DFT results

## InN (space group P63mc), Ga on In's site at the inversion domain boundary of the type IDB* on (10-10), charge 0
PBEsol on r²SCAN geometries results
remark: not checked against measurements
segregation energy at the site closest to the fault plane (negative = bound): -0.024 eV
E_seg at the most stable site near the fault, negative for binding: -0.075 eV

## AbA/CaC/AbA/BaB-stacked 4-layer MoSe2, sites lettered from the bottom, anions in capitals
optB86b-vdW results
remark: not checked against measurements
VBM relative to the vacuum level above: -5.225 eV
CBM energy referenced to the top-surface vacuum level: -4.259 eV

## α-cristobalite SiO2(101) with 4.9 single silanols per nm², C atom (in a molecule with no bond to the surface; bonded to 2 C and Si) of intact adsorbed SiPh(OMe)3, coverage 0.61 per nm²
r²SCAN ΔSCF on r²SCAN+rVV10 geometries results
remark: not checked against measurements
core-level C 1s binding-energy shift (relative to C bonded to 2 C and Si in gaseous SiPh(OMe)3): 0.78 eV
initial-state part of the C 1s shift (relative to C bonded to 2 C and Si in gaseous SiPh(OMe)3): 1.29 eV
final-state (screening) part of the C 1s shift (relative to C bonded to 2 C and Si in gaseous SiPh(OMe)3): -0.51 eV

## wurtzite AlN alloyed with Lu at 8.33% of the cation sites, (0001) film at 0% biaxial strain, one quasi-random Al44Lu4N48 cell, uniform polarization reversal through the layered hexagonal structure
DFT-r2SCAN results
remark: the same calculation in r2SCAN+rVV10 missed its lab check; real films switch at far lower fields
ideal coercive field from the steepest point of the switching energy profile, forward: 35.6 MV/cm
intrinsic E_c from the steepest slope of the path (backward): 35.6 MV/cm

## β-Ga2O3, C incorporated on the O sublattice (CO), threefold (two tetrahedral Ga neighbors) O site, charge +4, C relaxed off the site, like an interstitial beside a vacancy, no free-carrier scattering, 1e20 defects/cm³
r²SCAN + T-matrix and Boltzmann transport results
remark: this method missed its lab check on dopants that give free carriers; rough, as a distortion around the defect is nearly unstable
mean phonon-defect scattering rate τ⁻¹ at 1.5 THz from the mass perturbation V_M alone: 0.0012 ns⁻¹
mean phonon-defect scattering rate τ⁻¹ at 2 THz from the mass perturbation V_M alone: 0.0041 ns⁻¹
mean phonon-defect scattering rate τ⁻¹ at 3 THz from the mass perturbation V_M alone: 0.019 ns⁻¹
mean phonon-defect scattering rate τ⁻¹ at 4 THz from the mass perturbation V_M alone: 0.074 ns⁻¹
mean phonon-defect scattering rate τ⁻¹ at 6 THz from the mass perturbation V_M alone: 2.5 ns⁻¹

## h-BN (space group P6_3/mmc), missing N atom (VN), at the measured lattice, charge -1, atom: B with 3 N at 1.43 to 1.45 Å, 2.9 Å from the defect
r²SCAN ΔSCF results
remark: such values missed their lab check, which had only other elements
binding-energy shift of the B 1s photoemission peak from its position in the defect-free material: -1.78 eV
initial-state B 1s binding-energy shift with respect to the pristine crystal: -1.43 eV
core-hole screening component of the boron 1s XPS chemical shift vs. the defect-free crystal: -0.35 eV

## In-Ga-Zn oxide (amorphous, 5:1:6 metal atomic ratio), Zn atom (with a share of the trapped electrons; neighbours O at 2.00, 2.24 and 2.26 Å; H at 1.67 Å; nearest metal Zn at 2.46 Å; 1.67 Å from the defect) at an O vacancy holding one H (charge -1; as H on metal; the missing O was bonded to 1 In and 3 Zn; nearest metals Zn at 1.6 Å, Zn at 1.8 Å, In at 2.0 Å, Zn at 2.2 Å and Zn at 3.1 Å)
DFT-r2SCAN results
remark: a learned potential made the glass; it may ionize in a larger cell; metals trap two of the electrons, and in HSE06 such forms are almost never as stable as charge +1
n_s(defect) − n_s(no defect) within the same atom's sphere: 0.07

## reaction Ti(N(CH3)2)2Cl* + AlH(CH3)2Cl* → TiH(N(CH3)2)2Cl* + Al(CH3)2Cl* on Al-terminated γ-TiAl(110)
harmonic transition-state theory on r²SCAN+rVV10//rev-vdW-DF2 results
remark: the same calculation in rev-vdW-DF2 missed its lab check on barriers; a bond is so stretched that an adsorbate may be little more than its pieces; the barrier may be far too high, as the path may not begin at the reactant's lowest pose; the slab's lower magnetic state isn't used
lg(k_f/s⁻¹) at 200 °C, site-normalised, unit coverages: 0.7
lg(k_f/s⁻¹) at 300 °C, site-normalised, unit coverages: 2.7
lg(k_f/s⁻¹) at 400 °C, site-normalised, unit coverages: 4.1

## manganese at a Σ5 coincidence-site-lattice symmetric tilt boundary in fcc Rh, (210) plane and [001] tilt axis, substituting for Rh, 3.1 solute atoms per nm²
LDA + Landauer transport results
remark: the same calculation in r2SCAN missed its lab check on pure metals' clean boundaries; what a magnetic solute adds depends strongly on the functional; may not be converged
specific resistance, ↑ spin channel only: 0.759 fΩ m²
AR_↓: 0.885 fΩ m²

## gas-phase dissociative ionization e⁻ + 1,3-C4F6 → CF2CFCFCF⁺ (rearranged) + F + 2 e⁻, parent molecule: hexafluoro-1,3-butadiene
CCSD(T)//ωB97X-D3(BJ) results
thermodynamic threshold (T = 0 K): 12.61 eV

## rhombohedral YOF (space group R-3m), interstitial As
G0W0@r²SCAN + r²SCAN relaxation energies results
remark: a lower state may be missing; the host's gap may be too narrow; not converged with the cell's size; not checked against measurements
(1+/1-) transition level above the valence band: 4.24 eV

## Co1 Si2 (space group Fm-3m), 1/2[1-10](111) slip, between atomic planes 1.57 Å apart, under 2% tensile biaxial strain in the plane
DFT-r2SCAN results
remark: not checked against measurements
unstable stacking-fault energy, relaxed only along the normal: 1665 mJ/m²
fraction of the full slip at which the generalized stacking fault energy peaks, relaxed only along the normal: 0.5
theoretical shear strength from the maximum slope of the γ-surface slip path, with relaxation only perpendicular to the slip plane: 17.25 GPa

## baddeleyite (ZrO2), Cu incorporated on the Zr sublattice (CuZr)
r²SCAN with HSE06 band edges results
remark: this method missed its lab check
lowest stable charge state: -3 e

## amorphous Si3N4 surface with 4.3 NH2 and 4.3 NH groups per nm², C atom (bonded to H, O and C, and to N of the surface) of intact adsorbed butanal, coverage 0.86 per nm²
HSE06 ΔSCF on r²SCAN+rVV10 geometries results
remark: not checked against measurements; one small patch, and a learned potential made the glass; the surface is metastable, as it has a lower form; at best metastable, as a reacted form is lower
core-level C 1s binding-energy shift (relative to C bonded to H, O and C in gaseous butanal): -2.54 eV

## H-covered Si(001)-(2×1) having one Ge atom as the nearest non-bonded neighbour of the reaction site among equivalent top-layer sites, reaction H* + H* → H2(g) (recombinative desorption) at neighbouring atoms of two dimers in one row (Si-H and Si-H), 2.36 nm² cell
r²SCAN+rVV10 results
transition-state interatomic distance of the H–H bond made in the reaction: 0.80 Å
TS bond length of the shorter of the two Si–H bonds that are cleaved: 2.26 Å
R(Si-H) in the transition-state geometry, longer of the two bonds broken: 2.28 Å
lower bound on the size of the imaginary frequency along the reaction coordinate at the TS: 348 1/cm

## monoclinic HfO2 (space group P21/c), interstitial C
DFT-HSE06 results
distance between C and its nearest neighbor O in the +4 charge state: 1.27 Å
distance between C and its nearest neighbor O in the +2 charge state: 1.30 Å
distance between C and its nearest neighbor O in the +1 charge state: 1.41 Å
distance between C and its nearest neighbor O in the 0 charge state: 1.47 Å

## amorphous La2O3, one H2O molecule, at one cell's lowest site, centred 2.45 Å from the nearest atom of the undisturbed glass, closest contact H to O 1.51 Å, at rest
r²SCAN+rVV10 results
remark: a learned potential made the glass; bonds of the glass change; for the intact gas, which may also react with the glass; the energy may include a settling of the glass
7th highest harmonic frequency of the guest (host atoms fixed): 330 1/cm
8th highest harmonic frequency of the guest (host atoms fixed): 280 1/cm
9th highest harmonic frequency of the guest (host atoms fixed): 210 1/cm

## otherwise Br-terminated Si(001)-(2×1), reaction GeH4(g) → GeH3* + H* (dissociative adsorption) at the two atoms of one dimer (bare Si and bare Si), 2.36 nm² cell
HSE06-D3(BJ)//r²SCAN+rVV10 with a ωB97M-V cluster correction results
remark: not checked against measurements
adsorption energy of the reactant before it reacts (negative values mean binding): -0.68 eV
E(product) − E(separated reactants): -2.56 eV

## N adatom on amorphous InGaZnO4 with 6.9 OH/nm², coverage 0.86 per nm²
rev-vdW-DF2//r²SCAN+rVV10 results
remark: not checked against measurements; one small patch, and a learned potential made the glass; the surface is metastable, as it has a lower form; a bond of the surface opens
adsorption energy, negative when adsorption is favourable: -2.16 eV
adsorption energy per half N2 molecule consumed, free N2 as reference: 3.00 eV

## Cl-atom loss on electron ionization of gaseous AsCl2(NCO) (products: AsCl(NCO)⁺ + Cl + 2 e⁻)
CCSD(T)//ωB97X-D3(BJ) results
remark: not checked against measurements
thermodynamic threshold (T = 0 K): 11.48 eV

## slab of Pca2_1 Hf0.5Zr0.5O2(111) in contact on both sides with the (111) surface of short-circuited nickel electrodes, 6 cation planes thick, ordered alloy, fcc Ni strained to fit the film, abrupt single-domain model, polarization counted from cubic fluorite
PBEsol with a finer k-mesh on r²SCAN+rVV10 geometries results
remark: the same calculation in HSE06 missed its lab check
n-type SBH (polarization away from the interface): 1.45 eV
electron Schottky barrier height with polarization pointing toward the interface: 1.50 eV
hole Schottky barrier height with polarization pointing away from the interface: 2.57 eV
p-type SBH (polarization into the interface): 2.52 eV

## single Se atom on a freestanding 1H-WS2 monolayer with one S vacancy in the top surface
HSE06-D3(BJ) on r²SCAN+rVV10 geometries results
remark: r2SCAN+rVV10 missed the one such barrier measured; bonds of the sheet break open; the guest pulls one of the sheet's atoms from its place; the atom probably desorbs more easily than it passes; partly strain, at r2SCAN+rVV10's lattice constant
barrier to pass through the sheet from where it lands (from above): 8.65 eV
barrier to pass through the sheet from where it lands (from below): 4.34 eV

## wurtzite AlN with Y on 33.3% of the cation sites, stress-free, one quasi-random Al32Y16N48 cell, lowest unconstrained path found for polarization reversal in 48 formula units
DFT (LDA) results
remark: not checked against measurements
ferroelectric switching barrier: 31.7 meV per formula unit

## fluorinated bixbyite In2O3(111), with 3.4 F per nm², reaction In* + F* + Al(CH3)3(g) → In(CH3)* + AlF(CH3)2(g) at a top In atom (originally bonded to 3 O and 3 F), 1.78 nm² cell
rev-vdW-DF2//r²SCAN+rVV10 results
remark: not checked against measurements; a state may be metastable
reaction energy of the ligand's uptake: -0.21 eV